Simulation summary

We ran r²SCAN, against HSE06's band edges on a F interstitial in B20 ruthenium monosilicide and found that its defect's donor level, below the conduction-band bottom is 0.12 eV and its defect's deepest level, from the nearer band edge is 0.12 eV.
When Ge3TeSe2 (space group Cmc21) is calculated with HSE06+D3, the formation energy is -0.19 eV/atom.
We ran r2SCAN on the (010) surface of Mg2AgGa3 (space group Pmm2) and found that its surface energy is 0.74 J/m2.
When ZnTi3N2 (space group P63/mmc) is calculated with r2SCAN, the surface energy of the lowest termination of the easiest face at the N-rich limit is 1.71 J/m² and the work function of the lowest termination of the easiest face at the N-rich limit is 3.34 eV.
When a neutral O vacancy in BiCu3O6 (space group Cmmm) is calculated with r2SCAN, the change of the net moment by a vacancy is -2.29 μB.
We ran PBEsol on scheelite strontium tungsten oxide (space group I4₁/a, No. 88) and found that its formation energy is -2.71 eV/atom. Experimentally, SrWO4 (I41/a) has a formation enthalpy of -1635 kJ/mol (298 K).
We ran r2SCAN on the (103) surface plane of YFe₂B₂ (space group I4/mmm, No. 139) and found that its work function is 3.25 eV.
When the (011̄5) surface plane of HfNbC₂ (space group R3m, No. 160) is calculated with r2SCAN, the surface energy is 2.20 J/m2.
When the (103) surface plane of Ir₅Pt (space group P4/mmm, No. 123) is calculated with r2SCAN, the work function is 5.58 eV.
We ran r²SCAN+rVV10 on the (101̄1) surface plane of PtICl (space group R3̄m, No. 166) and found that its surface energy is 0.13 J/m2.
We ran r²SCAN+rVV10 on Pr₃GeCl₃ (space group I4₁32, No. 214) and found that its bulk modulus is 39 GPa.
We ran r²SCAN+rVV10 on nitratine (nitrate of soda) and found that its net magnetic moment is 0.00 μB/atom.
When La27WPt17 (space group P1) is calculated with r2SCAN, the volume is 28.0 Å³/atom.
When FeCo₅Al₄ (space group R3̄m, No. 166) is calculated with r2SCAN, the bulk modulus is 186 GPa.
When Y3Au4Ga4 (space group Immm) is calculated with r2SCAN, the calculated band gap is 0.00 eV.
When Sc₄AgZn₃ (space group R3̄m, No. 166) is calculated with r2SCAN, the surface energy of the lowest termination of the easiest face is 1.33 J/m² and the work function of the lowest termination of the easiest face is 2.75 eV.